Computed values

Ti-Pd-Pt compound Ti2PdPt (space group Cmmm, #65) / r2SCAN / average Bader charge of Ti 1.34 e / average Bader charge of Pd -1.11 e / average Bader charge of Pt -1.58 e
CsAuH4 (cesium gold hydride) (space group C2/c, #15) / r2SCAN / average Bader charge of Cs 0.85 e / average Bader charge of Au 0.08 e / average Bader charge of H -0.23 e
aluminate sodalite Cd4Al6O12S / r2SCAN / average Bader charge of Cd 1.24 e / average Bader charge of Al 2.57 e / average Bader charge of O -1.62 e / average Bader charge of S -0.91 e
BaZr2N3 (barium zirconium nitride) (space group Immm, #71) / r2SCAN / average Bader charge of Ba 1.26 e / average Bader charge of Zr 2.12 e / average Bader charge of N -1.83 e
Lu2PoS2 (space group Immm, #71) / r2SCAN+rVV10 / average Bader charge of Lu 1.92 e / average Bader charge of Po -1.15 e / average Bader charge of S -1.34 e
sodium thiocyanate (space group Pnma, #62) / r2SCAN / average Bader charge of Na 0.88 e / average Bader charge of C 0.54 e / average Bader charge of N -1.50 e / average Bader charge of S 0.07 e
Pd-Ag-Au compound Pd5AgAu4 (space group P4/mmm, #123) / r2SCAN / average Bader charge of Pd 0.03 e / average Bader charge of Ag 0.13 e / average Bader charge of Au -0.07 e
La-Pt-Cu-Al compound LaPtCuAl2 (space group P4/nmm, #129) / r2SCAN / average Bader charge of La 1.57 e / average Bader charge of Pt -3.20 e / average Bader charge of Cu -1.33 e / average Bader charge of Al 1.48 e